DFT results

[HSE06] tetragonal ordered Hf0.5Ti0.5O2 in #119: computed band gap = 3.7 eV; vs expt.: Hf0.5Ti0.5O2 (orthorhombic, Pbcn): optical gap = 3.42 eV (film, as deposited, indirect allowed transition, XPS Hf:Ti 0.48:0.52, optical absorption)
[WC] orthorhombic Ge5Si in #44 (remark: doubtful: it includes the strain energy of another functional's geometry): energy of formation = 0.0 eV/atom
[HSE06] tetragonal GaLiO2(001) surface in #141, 8.5 Å thin film: ionization energy = 6.7 eV
[HSE06@PBE] diamond cubic Si in Fd-3m, (001) surface, 5.4 Å film, hydrogen-capped: computed band gap = 2.7 eV; vs expt.: bulk Si (Fd-3m): band gap = 1.11 eV (300 K)
[LDA] alpha-cristobalite SiO2(001) surface in #92, 8.6 Å thin film: mean distance to the nearest neighbour = 1.592 Å, distance between the film's outermost nuclei = 7.378 Å, shortest distance between two atoms = 1.522 Å
[PBE] rhombohedral Hg5SSe2Te2(11-20) surface in #160, 6.6 Å thin film: ionization energy = 5.1 eV
[PBEsol] orthorhombic Zn2MgSeTe2(010) surface in #44, 6.4 Å thin film: mean distance to the nearest neighbour = 2.547 Å, distance between the film's outermost nuclei = 4.758 Å, shortest distance between two atoms = 2.441 Å
[RPBE] 4H-Ag(0001) surface, 7.0 Å thin film (remark: doubtful): density of states within about 0.2 eV of the Fermi level = 0.300 states/eV per atom
[LDA] monoclinic ordered Mg0.5Zn0.5O(010) surface in #8, 6.6 Å thin film: surface energy = 1.6 J/m2
[vdW-DF-cx] rhombohedral ordered Sc0.5Al0.5N(11-20) surface in #160, 4.8 Å thin film: ionization energy = 4.0 eV
[PBEsol] Bi3SbS6, sheet: lattice constant a = 3.951 Å, lattice constant b = 6.866 Å, mean distance to the nearest neighbour = 2.707 Å, height between the outermost atoms = 6.579 Å, mean distance from S to its 3 nearest neighbours = 2.769 Å
[PBEsol] orthorhombic MgGeN2(100) surface in #33, 8.2 Å thin film: ionization energy = 4.9 eV
[PBE] rhombohedral CrF3 in #167, H_{F} center, 1 of 24 replaced: lattice constant a = 5.037 Å, lattice constant c = 13.32 Å, mean distance from the doped site to its 2 nearest neighbours = 1.802 Å, change in volume per atom = -0.700 %
[PBEsol] cubic ZnAg3(111) surface in #221, 11.5 Å thin film: surface energy = 1.0 J/m2
[PBE] orthorhombic Nb3CN2 in #71: energy of formation = -0.9 eV/atom
[PBE] hexagonal ordered Ta0.5Nb0.5N(11-20) surface in #187, 4.4 Å thin film: work function = 3.6 eV